Computed values

W$_{4}$Sn$_{2}$TeS$_{7}$Se$_{4}$ (space group P1), close pair
functional: r2SCAN+rVV10
remark: doubtful: the cells may differ in a second way, such as a distortion that only some of them made, so their differences needn't come from the stated change
theoretical largest spacing between adjacent energy levels near the Fermi level: 0.456 eV
theoretical gap between the highest occupied and lowest unoccupied levels: 0.456 eV

NbGeAs (space group P4/nmm)
functional: MS0
N(E) within ~0.2 eV of E$_{F}$: 0.283 states/eV per atom

La$_{3}$Ni$_{3}$Au$_{3}$Sn$_{5}$Sb (space group P2), far pair
functional: r2SCAN+SOC
remark: doubtful: it includes the strain energy of another functional's geometry
energy change ΔE on forming the pair from isolated defects: -0.003 eV

CoVO4 (space group C2/m), (100) surface, 11.0 Å film
functional: PET-OMat-S (machine-learned potential)
γ$_{surf}$: 0.71 J/m²

Mg$_{2}$Pb$_{5}$S$_{5}$Se$_{2}$ (space group Cm), neutral missing selenium atom (V$_\text{Se}$) (next to 6 Mg), 42-atom cell, from the pure elements
functional: OFR2
remark: doubtful: it includes the strain energy of another functional's geometry
ΔE$_{f}$: 3.13 eV

Rb2SbF5 (space group Cmcm)
functional: PBEsol
remark: doubtful
direction-averaged hole mass m$_{h}$ (harmonic mean): 7.572 m_e

PtAuSn$_{4}$ (space group P4/mmm)
functional: AM05
N(E) within ~0.2 eV of E$_{F}$: 0.421 states/eV per atom

CuAl2O4 (space group Fd-3m)
functional: PBEsol
N(E) within ~0.4 eV of E$_{F}$: 0.485 states/eV per atom
spin polarization around the Fermi energy: -69.99 %
largest local spin magnetic moment μ$_{spin}$: 0.632 μB